Simulation summary

Q: What does DFT-r2SCAN give for tetragonal Cu<sub>2</sub>MgSbS<sub>4</sub> (#121)?
A: The DOS within ~0.2 eV of E<sub>F</sub> is 0.406 states/eV per atom.

Task: estimate the DFT-HSE06 result for GaTiO (P4/nmm).
Answer: wavenumber of the lowest-lying optical phonon at the Brillouin zone centre (negative if imaginary) 100.6 cm-1

Q: What does DD-r2SCANH give for tetragonal AgLiB<sub>2</sub>Te<sub>4</sub> (#82)?
A: The calculated minimum direct energy gap is 2.251 eV.

Task: estimate the MACE-MPA-0 (machine-learned potential) result for tetragonal Pd<sub>2</sub>PtHf (#123).
Answer: C44 110.6 GPa, ν (Hill average) 0.298, speed of sound (longitudinal, polycrystalline) 4.866 km/s, transverse wave speed c<sub>T</sub> in a polycrystalline solid 2.611 km/s and elastic-constant Debye temperature T<sub>D</sub> 343.1 K

Q: What does rev-vdW-DF2 give for SrRh2Sn2 (I4/mmm) (remark: without LO-TO splitting)?
A: The top zone-centre optical mode is 210 cm-1.

Q: What does MACE-MPA-0 (machine-learned potential) give for tetragonal MoB (molybdenum monoboride) (#141) (+1.6% equibiaxial strain in (100), other strain components zero)?
A: The E(ε) − E(0) is 14.04 meV atom⁻¹ and the average of the two in-plane principal stresses (tension taken as positive) is 12.98 GPa.

Task: estimate the SCAN+rVV10 result for rhombohedral AuScO<sub>2</sub> (#166) ((0001) in-plane biaxial strain of +1%).
Answer: calculated minimum direct energy gap 2.037 eV

Task: estimate the DFT-PBEsol result for tetragonal Ru<sub>3</sub>TaGe<sub>2</sub> (#123) (+0.8% uniaxial strain parallel to [001]).
Answer: DOS within ~0.2 eV of E<sub>F</sub> 0.593 states/eV per atom and uniaxial tensile stress (negative in compression) 1.833 GPa

Q: What does DFT-HSE06 give for tetragonal Pt<sub>2</sub>PdFe (#123) (+1.5% uniaxial strain parallel to [110])?
A: The DOS within ~0.2 eV of E<sub>F</sub> is 0.409 states/eV per atom, the largest local magnetic moment (spin contribution) is 3.835 μ_B, the E(ε) − E(0) is 2.568 meV atom⁻¹ and the uniaxial tensile stress (negative in compression) is 3.471 GPa.

Task: estimate the DFT (LDA) result for WMoTe4 (R3m).
Answer: calculated minimum direct energy gap 1.063 eV

Task: estimate the DFT-PBEsol result for orthorhombic Rh<sub>2</sub>Re (#63) (+2% equibiaxial strain in (010), other strain components zero).
Answer: wavenumber of the lowest-lying optical phonon at the Brillouin zone centre (negative if imaginary) 99.61 cm-1

Q: What does r2SCAN+rVV10 give for berndtite (stannic sulfide) (#164) ((10-10) in-plane biaxial strain of +0.8%)?
A: The E(ε) − E(0) is 0.684 meV atom⁻¹ and the average of the two in-plane principal stresses (tension taken as positive) is 0.656 GPa.

Task: estimate the DFT (LDA) result for orthorhombic NbTaAl<sub>2</sub>O<sub>8</sub> (#71).
Answer: atomic volume 10.1 Å^3/atom

Task: estimate the DFT-HSE06 result for monoclinic OsCs<sub>2</sub>O<sub>2</sub>Cl<sub>4</sub> (#12).
Answer: wavenumber of the lowest-lying optical phonon at the Brillouin zone centre (negative if imaginary) 24.85 cm-1

Q: What does BEEF-vdW give for tetragonal GaHf<sub>4</sub>Si (#97)?
A: The DOS within ~0.2 eV of E<sub>F</sub> is 0.729 states/eV per atom.

Q: What does DFT-r2SCAN give for orthorhombic LaO (lanthanum monoxide) (#70)?
A: The atomic volume is 25.4 Å^3/atom.

Task: estimate the DFT-r2SCAN result for rhombohedral Nb<sub>2</sub>Ca<sub>3</sub>O<sub>8</sub> (#166).
Answer: atomic volume 14.4 Å^3/atom

Q: What does DFT-HSE06 give for orthorhombic Pd<sub>3</sub>Ba<sub>2</sub> (#71) (using the Sr<sub>2</sub>Pd<sub>3</sub> cell parameters)?
A: The calculated E<sub>g</sub> is 0.00 eV.

Task: estimate the mBEEF result for orthorhombic RuTiSi (#62).
Answer: DOS within ~0.4 eV of E<sub>F</sub> 0.428 states/eV per atom

Q: What does rev-vdW-DF2 give for Cs2PoBrCl5 (I4mm, no. 107) (+2% biaxial strain parallel to (100))?
A: The calculated E<sub>g</sub> is 3.09 eV.

Task: estimate the PET-OMat-S (machine-learned potential) result for tetragonal RuTiZr (#107) (remark: without LO-TO splitting).
Answer: top zone-centre optical mode 286 cm-1

Task: estimate the DFT-r2SCAN result for tetragonal Al<sub>2</sub>AgNiRu (#107) ((001) in-plane biaxial strain of +0.75%).
Answer: resistivity ρ at 300 K 10.7 μΩ·cm

Task: estimate the DFT-r2SCAN result for trigonal AlGa<sub>3</sub>N<sub>3</sub>P (#156).
Answer: wavenumber of the lowest-lying optical phonon at the Brillouin zone centre (negative if imaginary) 88.18 cm-1

Task: estimate the DFT (LDA) result for monoclinic K<sub>2</sub>TeS<sub>3</sub> (potassium trithiotellurite) (#9).
Answer: calculated E<sub>g</sub> 2.25 eV